{"compound": "Cu₄Zn₂SnGeSe₈", "space_group": "C2", "system": "at 1 GPa", "method": "TPSSh", "theoretical E_g [eV]": 0.8}
{"compound": "AgTlTe₂", "space_group": "I-42d", "system": "same cell size and shape as AgInTe₂", "method": "TM", "theoretical E_g [eV]": 0.0, "lab value": "unstrained AgTlTe2 (phase not stated): band gap = 0.6 eV"}
{"compound": "Ag2HgGeSe2Te2", "space_group": "Fmm2", "method": "MN12-SX", "theoretical E_g [eV]": 0.2}
{"compound": "SrCu₂GeO₄", "space_group": "I-42m", "method": "TM", "theoretical E_g [eV]": 0.0}
{"compound": "CdGePAs", "space_group": "P1", "method": "HSE06 hybrid DFT", "theoretical E_g [eV]": 1.1}
{"compound": "Y₄GeBiSe₂", "space_group": "P2/m", "method": "DFT (PBEsol)", "theoretical E_g [eV]": 0.0}
{"compound": "double perovskite Ba₂MnWO₆", "method": "HSEsol", "remark": "not the ground state", "theoretical E_g [eV]": 2.3}
{"compound": "Ba₂AuN", "space_group": "R3m", "method": "B1WC", "theoretical E_g [eV]": 1.5}
{"compound": "Ti₂TaNbNi₂Ge₁₀", "space_group": "I4/mmm", "method": "HSE06 hybrid DFT", "theoretical E_g [eV]": 0.0}
{"compound": "Ni₃CuAl₄", "space_group": "Pmmm", "method": "AM05", "theoretical E_g [eV]": 0.0}
{"compound": "AgInSe₂", "space_group": "Imma", "method": "HSE06 hybrid DFT", "theoretical E_g [eV]": 0.0, "lab value": "AgInSe2 (I-42d): band gap = 1.18 eV"}
{"compound": "SnCdSeTe", "space_group": "R3m", "system": "same cell size and shape as SnGeSeTe", "method": "rVV10", "theoretical E_g [eV]": 0.0}